{"formula": "NH2/H-terminated AlN(10-10), with one NH2 per surface Al and one H per surface N", "case": "reaction N-AlMe(OiPr)* + H → N-AlMe* + iPrOH (ligand's removal by a hydrogen atom; following N-H* + AlMe2(OiPr) → N-AlMe(OiPr)* + CH4; the grafted Al is bonded to one N and one NH2 of the surface), lateral cell area of 0.93 nm²", "xc": "HSE06-D3(BJ)//r2SCAN+rVV10", "remark": "not checked against measurements", "precursor-state adsorption energy before reaction (negative = bound) [eV]": -0.14, "energy change on going from the separated reactants to the separated products [eV]": 0.67, "ΔE_rxn from the separated reactants to the adsorbed products, prior to desorption [eV]": 0.49, "E_des of the gaseous product [eV]": 0.18}